Q: What does r2SCAN molecular dynamics give for the recoil ejection of TiO from the surface of initially clean TiN(100) in which N is replaced by 2 O, 5.6 per square nanometre (kick along the outward normal to the group TiO as a whole with ligands that it shared with its neighbours, which has 1 Ti-N, 3 Ti-O and 1 O-Ti bonds to the surface and whose Ti is outermost, 0.71 nm² cell at 0 K, one trajectory after a recoil of 13.4 eV)?
A: The rise of the TiO (at 92.98 fs) is 3.53 Å and the rise of the TiO (at 124.52 fs) is 4.02 Å.